- HfNiCuAl (P$\bar{3}$m1): r2SCAN meta-GGA modulus of the nickel nuclear quadrupole coupling e²Qq/h 1.19 MHz, max. NQR freq. (Ni) 0.596 MHz, copper electric field gradient (V$_{zz}$) -1.31 ×10²¹ V/m², (V$_{xx}$ − V$_{yy}$)/V$_{zz}$ at the Cu site 0.00, modulus of the copper nuclear quadrupole coupling e²Qq/h 6.95 MHz, max. NQR freq. (Cu) 3.47 MHz
- Cu$_2$RuO$_5$ (P4mm): r2SCAN meta-GGA mean combined spin moment of each Cu atom and the polarization it induces 0.67 Bohr magnetons
- La3Mg7Ag4 (C2/m): r2SCAN meta-GGA 44 component of the elastic stiffness tensor in Voigt notation 24.8 GPa, 55 component of the elastic stiffness tensor in Voigt notation 9.1 GPa, 66 component of the elastic stiffness tensor in Voigt notation 11.9 GPa, 15 component of the elastic stiffness tensor in Voigt notation -7.5 GPa, 25 component of the elastic stiffness tensor in Voigt notation -2.4 GPa, 35 component of the elastic stiffness tensor in Voigt notation 4.1 GPa
- CrW$_2$Se$_2$S$_4$ (R3m): r2SCAN+rVV10 magnetic moment 0.00 μ_B/atom
- ScTaNi2Pt4 (Pmm2): r2SCAN meta-GGA magnitude of the Ni spin magnetic moment with spin-orbit coupling 0.49 Bohr magnetons
- TaNbSi$_2$As$_2$ (P4mm): r2SCAN meta-GGA electron occupation of the 5d subshell per tantalum atom 4.2, occupied Ta 5d band centre relative to E$_F$ -3.28 eV, electron occupation of the 4d subshell per niobium atom 4.5, occupied Nb 4d band centre relative to E$_F$ -3.11 eV, electron occupation of the 3p subshell per silicon atom 2.8, electron occupation of the 4s subshell per arsenic atom 1.6
- Sr$_3$CrSb$_2$O$_9$ (P$\bar{3}$m1): r2SCAN+U Sr 4d projected DOS at the Fermi level (states/eV per Sr atom) 0.001, Cr 3d projected DOS at the Fermi level (states/eV per Cr atom) 0.29, Sb 5s projected DOS at the Fermi level (states/eV per Sb atom) 0.17, Sb 5p projected DOS at the Fermi level (states/eV per Sb atom) 0.025, O 2p projected DOS at the Fermi level (states/eV per O atom) 0.032
- La$_5$Ge$_3$F (I4/mcm): r2SCAN meta-GGA fluorine electric field gradient (V$_{zz}$) 0.52 ×10²¹ V/m², (V$_{xx}$ − V$_{yy}$)/V$_{zz}$ at the F site 0.00
- ScCu$_5$ (P6/mmm): r2SCAN meta-GGA resistivity × MFP, worst axis 13.4 ×10⁻¹⁶ Ω m²
- YZn$_3$Si (I4mm): r2SCAN meta-GGA average Bader volume of Y 16.0 Å3, average Bader volume of Zn 16.3 Å3, average Bader volume of Si 21.0 Å3
- Ti5Zn2 (C2/m): r2SCAN meta-GGA formation energy per atom -0.11 eV/atom
- MgHfRh2 (Fm-3m): r2SCAN meta-GGA average Bader volume of Mg 5.2 Å3, average Bader volume of Hf 12.9 Å3, average Bader volume of Rh 22.6 Å3
- LaMgZn (P$\bar{6}$m2): r2SCAN meta-GGA bandwidth of hyperbolic dispersion 0.00 eV, mean imaginary part of the interband dielectric function from 800 to 2500 nm 47
- Sb$_4$(P$_2$Se$_6$)$_3$ (P2$_1$/c): r2SCAN+rVV10 electron effective mass 1.00 m_e
- SrRhIrGe$_2$ (P4/nmm): r2SCAN meta-GGA mean Bader charge on strontium atoms 1.41 e, mean Bader charge on rhodium atoms -0.61 e, mean Bader charge on iridium atoms -1.23 e, mean Bader charge on germanium atoms 0.22 e
- GaGeCl (Cmcm): r2SCAN+rVV10 hole DOS effective mass 0.77 m_e, N$_v$ at 300 K 1.7e+19 per cm³, energy offset between the first and second valence bands 1.04 eV